Simulation summary

| formula | case | theory | remark | piezoelectrically stiffened longitudinal sound velocity along the c axis [km/s] |
|---|---|---|---|---|
| wurtzite GaN containing 4.17 at.% chromium relative to total cations | fully relaxed Ga46Cr2N48 supercell, one special quasi-random structure | r²SCAN | not checked against measurements; the gap is narrow, which makes responses unsure | 8.02 |